DFT-PBEsol run on NbMoTi2O8 in C222, -4.5% biaxial strain in the (001) plane, other dimensions held (remark: doubtful: the average over energy may be far from the value at the Fermi level itself, and can even change the other way) finished: density of states within about 0.4 eV of the Fermi level = 0.427 states/eV per atom